clean Mo(110), surface Mo atom (bonded to 10 Mo, and to N and C of the adsorbate; 0.1 Å above the adsorbate-free surface's top heavy atom) beside the adsorbed product of the step NMe2* → MeN=CH2* + H* (earlier: NMe2 is adsorbed alone), coverage = 0.89/nm2
functional: r2SCAN ΔSCF on r2SCAN+rVV10 geometries
remark: its lab check passed, but had no case like this; the product may have lower forms
binding energy of the Mo 3d5/2 photoemission line (zero at the Fermi level, calibrated using one measured line): 227.91 eV
Mo 3d5/2 chemical shift referenced to the substrate's own Mo 3d5/2 line: 0.02 eV
initial-state component of the Mo 3d5/2 binding energy shift with respect to the substrate line: 0.12 eV
final-state relaxation term in BE(Mo 3d5/2) − BE(substrate Mo 3d5/2): -0.10 eV